At the LDA on r²SCAN+rVV10 geometries level, a substrate-free HfO2 film with a thickness of 6 cation layers, cut parallel to the (010) plane of the polar Pca21 crystal (polar c axis, coverage of 4 H2O per 26 Å² on each face) (remark: the same calculation in r2SCAN+rVV10 missed its lab check; the bare film is only metastable) shows an integral adsorption energy per H2O, starting from the uncovered film (negative for exothermic uptake) of -1.638 eV.